According to GGA-PBEsol, MgAgInSi [Cm] has an average distance from the Si site to its 10 nearest neighbors of 2.902 angstrom.